When rhombohedral Pd₃PtSr₂ (R3̄m) ((101̄0) plane strained biaxially by +1.6%) is calculated with PBEsol, the density of states within about 0.2 eV of the Fermi energy is 0.564 states/eV per atom, the E_strained − E_unstrained is 5.209 meV/atom and the half-trace of the in-plane stress tensor (compression negative) is 2.597 GPa.
When cubic SrBaGe (F4̄3m) (at the lattice parameters of BaSrSi) is calculated with PBEsol (remark: doubtful: the gap is so narrow that the bands may be crossed or inverted), the calculated smallest direct gap is 0.052 eV.
When monoclinic SnInI₃ (C2/m) is calculated with HSE06, the heat of formation is -0.60 eV atom⁻¹.
When orthorhombic Zr₂HfO (Cmmm) is calculated with r2SCAN (remark: without LO-TO splitting), the highest phonon wavenumber at q = 0 (without LO–TO splitting) is 523 cm⁻¹.